- ZnN6 (C2): SevenNet-0 (machine-learned potential) bulk modulus B0 19 GPa
- Ca3IrAl3Si2 (P-62m): PET-OMAD-S (machine-learned potential) Voigt–Reuss–Hill shear modulus 59.10 GPa, Young's modulus (Voigt–Reuss–Hill average) 140.9 GPa, elastic modulus C11 134.0 GPa, elastic modulus C12 28.40 GPa, elastic modulus C13 53.69 GPa, elastic modulus C33 156.0 GPa
- YAgSe2 (P-421m): HSE formation energy from the elements -1.45 eV per atom
- Na2BeGeSe4 (I-4), neutral antisite selenium on the sodium sublattice (SeNa) (site 2 of 2), 32-atom cell: r²SCAN (remark: doubtful) net magnetic moment of the simulation cell (spin only) 1 Bohr magnetons, maximum local spin moment 0.428 Bohr magnetons
- Zr2BN(001) (Cmcm), 6.4 Å film: GGA-PBEsol density of states within about 0.2 eV of the Fermi energy 0.500 states/eV per atom
- Ta4CoSi (I422), neutral Ta vacancy, 24-atom cell, from the pure elements: r²SCAN formation energy 4.02 eV
- PtAg7 (Fm-3m): HSE density of states within about 0.4 eV of the Fermi energy 0.198 states/eV per atom
- Ru2PtCuAl2 (P4/mmm): GGA-PBEsol density of states within about 0.2 eV of the Fermi energy 0.924 states/eV per atom, Voigt–Reuss–Hill shear modulus 79.92 GPa, Young's modulus (Voigt–Reuss–Hill average) 213.9 GPa, elastic modulus C11 262.1 GPa, elastic modulus C12 212.0 GPa, elastic modulus C13 177.9 GPa
- Sr2CdO3(10-10) (P-3m1), 12.3 Å film: HSE γ_surf 1.25 J/m^2
- LaInPo2 (Amm2), Tl substituting for In, 1 in 6: PET-MAD-S 1.6 (machine-learned potential) substitution energy E_sub 0.04 eV
- Nb3Rh (Pm-3n), Sn substituting for Rh, 1 in 8: r2SCAN+SOC substitution energy E_sub 0.75 eV
- Nb4InTe4Se4 (F-43m): r²SCAN density of states within about 0.4 eV of the Fermi energy 0.623 states/eV per atom
- ordered In0.5Ga0.5P0.75As0.25 (Amm2), neutral missing phosphorus atom (VP) (site 2 of 2), 32-atom cell: r²SCAN mean outward relaxation of the nearest neighbours around the defect -0.115 Å, maximum host-atom displacement 0.487 Å
- Ag5Se2S(100) (Imm2), 10.9 Å film: GGA-PBEsol mean nearest-neighbour (NN) spacing 2.493 Å, height difference between the highest and lowest nuclei in the film 9.502 Å, shortest interatomic contact 2.356 Å
- USiSe(100) (I4/mmm), 3.9 Å film: LDA (remark: doubtful: it includes the strain energy of another functional's geometry) γ_surf 1.41 J/m^2
- BaCaCoN2 (C2/m): MACE-MPA-0 (machine-learned potential) Voigt–Reuss–Hill shear modulus 21.26 GPa, Young's modulus (Voigt–Reuss–Hill average) 55.27 GPa, isotropic Poisson ratio (VRH) 0.300
- Pb4Si4Ge3C5 (Imm2): GGA-PBEsol density of states within about 0.4 eV of the Fermi energy 0.237 states/eV per atom
- Cr2AlC (R3m): PET-OMat-S (machine-learned potential) atomic volume 11.1 Å³ per atom
- Mg4IrCu2(0001) (R-3m), 14.1 Å film: HSE (remark: doubtful: it includes the strain energy of another functional's geometry) γ_surf 0.86 J/m^2
- Y3RhZn2 (P4/mmm): LDA density of states within about 0.4 eV of the Fermi energy 0.731 states/eV per atom
- Rb2CdSbH(010) (P21/m), 9.4 Å film: r²SCAN γ_surf 0.30 J/m^2
- Cd2SSe (Pmmn), (001) surface, 7.8 Å film: MS-PBEl conduction band minimum below the vacuum level 4.69 eV
- PtAgCuAl9 (P4mm), gallium incorporated on the aluminum sublattice (GaAl) (site 9 of 9), 1 in 36: GGA-PBEsol density of states within about 0.4 eV of the Fermi energy 0.303 states/eV per atom
- Hf2TeSH2Br2 (Pm): LDA (remark: doubtful: it includes the strain energy of another functional's geometry) mixing enthalpy with respect to R3m HfSHBr and R3m HfTeHBr 3.640 meV atom⁻¹
- MoO2 (Fm-3m): HSE theoretical widest gap in the density of states around EF 2.587 eV, theoretical E_gap (HOMO-LUMO) 2.587 eV, maximum local spin moment 1.474 Bohr magnetons
- PdNi2S4 (I41/amd), cobalt incorporated on the nickel sublattice (CoNi), 1 in 8: AM05 (remark: doubtful: it includes the strain energy of another functional's geometry) substitution energy E_sub -0.52 eV
- Ta3Nb5C4N4 (Cm), O substituting for N (site 4 of 4), 1 in 12: r²SCAN density of states within about 0.4 eV of the Fermi energy 0.375 states/eV per atom
- ordered Si0.5Ge0.5(010) (Cm), 3.9 Å film, hydrogen-capped: GGA-PBEsol conduction band minimum below the vacuum level 3.02 eV
- V6Cr5In (Immm): HSE formation energy from the elements 0.38 eV per atom
- LuAuIn(10-10) (P-62m), 6.7 Å film: r²SCAN (remark: doubtful) density of states within about 0.2 eV of the Fermi energy 0.628 states/eV per atom
- AgBO2(110) (I-42d), 11.5 Å film: revTPSS IP 5.56 eV
- 2H-TaSe2 (P63/mmc), Sn substituting for Ta, 1 in 8: LDA (remark: doubtful: the cell's symmetry or starting geometry may have kept it from a lower structure) density of states within about 0.4 eV of the Fermi energy 0.642 states/eV per atom